- amorphous In2O3, O atom (bonded to 3 In; to 4 In without the defect; 3.58 Å from the defect) at interstitial H (charge -1; as a hydroxyl; nearest metals In at 2.3 Å, In at 2.7 Å, In at 2.7 Å, In at 2.8 Å and In at 3.1 Å): r2SCAN meta-GGA (remark: not checked against measurements; a learned potential made the glass; it may ionize in a larger cell; metals trap two of the electrons, and in HSE06 such forms are almost never as stable as charge +1; includes a lasting rearrangement of the glass; without the cell's charged background, about 0.2 eV higher per unit of positive charge; with the core hole its sign may differ) initial-state O 1s binding-energy shift (relative to its element's mean in the defect-free film) -0.41 eV, initial-state O 1s binding-energy shift (relative to the same atom without the defect) -0.42 eV
- amorphous InGaZnO_x (In/Ga/Zn molar ratio 1/3/2), O atom (bonded to 1 In, 1 Ga and 2 Zn; 3.16 Å from the defect) at interstitial H (charge -1; as H on metal; nearest metals Ga at 1.6 Å, Zn at 1.8 Å, Ga at 3.1 Å, In at 3.2 Å and Ga at 3.3 Å): r2SCAN meta-GGA (remark: not checked against measurements; a learned potential made the glass; usually not the lowest form at this charge; without the cell's charged background, about 0.2 eV higher per unit of positive charge; with the core hole its sign may differ) initial-state O 1s binding-energy shift (relative to its element's mean in the defect-free film) 0.35 eV, initial-state O 1s binding-energy shift (relative to the same atom without the defect) 0.02 eV
- amorphous InGaZnO_x (In/Ga/Zn molar ratio 2/1/1), O atom (bonded to 2 In and 1 Zn; 2.60 Å from the defect) at an O vacancy holding one H (charge -1; as H on metal; the missing O was bonded to 2 In and 1 Ga; nearest metals In at 2.0 Å, In at 2.1 Å, Ga at 2.1 Å, Zn at 2.7 Å and Zn at 3.2 Å): r2SCAN meta-GGA (remark: not checked against measurements; a learned potential made the glass; it may ionize in a larger cell; metals trap two of the electrons, and in HSE06 such forms are almost never as stable as charge +1; without the cell's charged background, about 0.2 eV higher per unit of positive charge; with the core hole its sign may differ) initial-state O 1s binding-energy shift (relative to its element's mean in the defect-free film) -0.25 eV, initial-state O 1s binding-energy shift (relative to the same atom without the defect) -0.09 eV
- amorphous InGaZnO_x (In/Ga/Zn molar ratio 2/1/2), O atom (bonded to 1 In, 1 Ga and 2 Zn; 2.54 Å from the defect) at an O vacancy holding one H (charge -1; as H on metal; the missing O was bonded to 1 In, 1 Ga and 1 Zn; nearest metals Ga at 1.5 Å, Zn at 1.9 Å, In at 2.0 Å, Zn at 3.4 Å and Zn at 3.7 Å): r2SCAN meta-GGA (remark: not checked against measurements; a learned potential made the glass; it may ionize in a larger cell; metals trap two of the electrons, and in HSE06 such forms are almost never as stable as charge +1; without the cell's charged background, about 0.2 eV higher per unit of positive charge; with the core hole its sign may differ) initial-state O 1s binding-energy shift (relative to its element's mean in the defect-free film) 0.68 eV, initial-state O 1s binding-energy shift (relative to the same atom without the defect) -0.17 eV